Computed values

compound & case & functional & remark & result \\
\hline
bare Ru(0001) & reaction CCTBA → Co2(CO)5(C6H10)* + CO* (CCTBA = dicobalt hexacarbonyl tert-butylacetylene) at a full inhibitor layer of aniline (bound by aniline → C6H6N* + ½ H2; 1.9 per nm²), 1.57 nm² cell & optB88-vdW//r2SCAN+rVV10 & not checked against measurements; other bonds change too & energy change of reaction from isolated reactants to adsorbed products -3.59 eV \\
a-Si3N4 with an areal density of 4.3 per nm² for NH2 and 4.3 per nm² for NH & reaction N-H* + NiCp2 → N-Ni(C5H5)* + CpH (NiCp2 = bis(cyclopentadienyl)nickel), 1.16 nm² cell, gas at 10 Pa & transition-state theory on optB88-vdW//r2SCAN+rVV10 & r2SCAN+rVV10 missed its lab check on sticking probabilities; a lower path may exist; a spin crossing wasn't calculated; its edge-sharing tetrahedra may be unusually reactive; one patch of a glass that a learned potential made; the slab has a lower form & Arrhenius activation energy of the surface reaction starting from the adsorbed state at 250 °C 1.03 eV; log10 of the first-order rate constant for reaction of the adsorbed species, in s⁻¹, at 250 °C 0.2; log10 of the reverse rate constant in s⁻¹ at 250 °C 6.8; log10 of the reactive sticking probability at 250 °C -9.4 \\
methylated amorphous SiO2 (a model of SiOCH), with 2.8 Si-CH3 and 1.4 OH per nm² & Si(NCO)4 adsorbed on a full inhibitor layer of (dimethylamino)trimethylsilane (bound by SiMe3(NMe2) + H* → SiC3H9* + C2H7N; 0.7 per nm²), 1.45 nm² cell & transition-state theory on ωB97M-V//r2SCAN+rVV10 & not checked against measurements; one patch of a glass that a learned potential made; the slab may have a lower form; with estimated vibrations & Arrhenius desorption activation energy of the intact molecule at 250 °C 0.70 eV; log10 of the rate coefficient for molecular desorption in s⁻¹ at 150 °C 9.4; log10 of the rate coefficient for molecular desorption in s⁻¹ at 250 °C 11.0; log10 of the rate coefficient for molecular desorption in s⁻¹ at 350 °C 12.1 \\
a-HfO2 with an OH site density of 6.7 sites/nm² & reaction O-H* + ZnEt2 → O-ZnEt* + C2H6 (ZnEt2 = diethylzinc), 1.19 nm² cell, gas at 10 Pa & transition-state theory on optB88-vdW//r2SCAN+rVV10 & r2SCAN+rVV10 missed its lab check on sticking probabilities; one patch of a glass that a learned potential made & Arrhenius activation energy of the surface reaction starting from the adsorbed state at 250 °C 0.60 eV; log10 of the first-order rate constant for reaction of the adsorbed species, in s⁻¹, at 250 °C 6.2; log10 of the reverse rate constant in s⁻¹ at 250 °C -3.5; log10 of the reactive sticking probability at 250 °C -2.2 \\